Task: estimate the PBEsol+DMFT result for TiZr3O in Pm-3m, No. 221.
Answer: largest lasting magnetic moment of any d shell in the paramagnetic regime 0.263 Bohr magnetons, maximum short-time (τ = 0) d-shell moment 1.660 Bohr magnetons and mass enhancement m*/m 1.125

Q: What does PBEsol+DMFT give for W4TaTi in Cmmm, No. 65?
A: The largest lasting magnetic moment of any d shell in the paramagnetic regime is 0.078 Bohr magnetons, the maximum short-time (τ = 0) d-shell moment is 1.585 Bohr magnetons and the mass enhancement m*/m is 1.027.

Task: estimate the PBEsol+DMFT result for NbHfCS in P-6m2, No. 187.
Answer: largest lasting magnetic moment of any d shell in the paramagnetic regime 0.089 Bohr magnetons, maximum short-time (τ = 0) d-shell moment 1.682 Bohr magnetons and mass enhancement m*/m 1.062

Task: estimate the PBEsol+DMFT result for Sn4Cr in Im-3m, No. 229.
Answer: largest lasting magnetic moment of any d shell in the paramagnetic regime 3.052 Bohr magnetons and maximum short-time (τ = 0) d-shell moment 3.385 Bohr magnetons

Task: estimate the PBEsol+DMFT result for Ru2ZrSc in P4/mmm, No. 123.
Answer: largest lasting magnetic moment of any d shell in the paramagnetic regime 0.067 Bohr magnetons, maximum short-time (τ = 0) d-shell moment 1.448 Bohr magnetons and mass enhancement m*/m 1.068

Q: What does PBEsol+DMFT give for Cr2WTa in Fm-3m, No. 225?
A: The largest lasting magnetic moment of any d shell in the paramagnetic regime is 0.151 Bohr magnetons, the maximum short-time (τ = 0) d-shell moment is 1.856 Bohr magnetons and the mass enhancement m*/m is 1.171.

Task: estimate the PBEsol+DMFT result for Hf4RhIn in P4/mmm.
Answer: largest lasting magnetic moment of any d shell in the paramagnetic regime 0.042 Bohr magnetons, maximum short-time (τ = 0) d-shell moment 1.223 Bohr magnetons and mass enhancement m*/m 1.019

Q: What does PBEsol+DMFT give for V7Ge in Pm-3, No. 200?
A: The largest lasting magnetic moment of any d shell in the paramagnetic regime is 0.225 Bohr magnetons, the maximum short-time (τ = 0) d-shell moment is 1.903 Bohr magnetons and the mass enhancement m*/m is 1.284.